Computed values

formula & symmetry & case & functional & remark & log₁₀ Keq for the pairing reaction X + Y ⇌ XY at 100 °C (dilute limit, concentrations normalized per host atom) & log₁₀ Keq for the pairing reaction X + Y ⇌ XY at 400 °C (dilute limit, concentrations normalized per host atom) \\
\hline
Mo & Im-3m, no. 229 & Cu_Mo–Cu_Mo defect pair, supercell, N_sites = 108 & RPBE on rescaled r2SCAN geometries & not checked against measurements; only an order of magnitude, with no vibrational entropy & 3.2 & 2.1 \\
Ru & P63/mmc, no. 194 & N_i–S_Ru defect pair, supercell, N_sites = 96 & RPBE on rescaled r2SCAN geometries & not checked against measurements; the interaction reaches far, so further shells and periodic images may matter; only an order of magnitude, with no vibrational entropy & 12.9 & 7.3 \\
Rh & Fm-3m & Ti-C pair (Ti on Rh's site and interstitial C), 108-site supercell & PBEsol on rescaled r2SCAN geometries & not checked against measurements; only an order of magnitude, with no vibrational entropy & 2.5 & 2.0 \\
Ir & Fm-3m, no. 225 & chlorine-oxygen complex with each atom occupying its own iridium vacancy in an off-centre position, supercell, N_sites = 108 & r²SCAN & not checked against measurements; may include binding to the vacancies beside the guests; the two sharing one site, which wasn't tried, may be lower; the interaction reaches far, so further shells and periodic images may matter; only an order of magnitude, with no vibrational entropy & 25.7 & 14.1 \\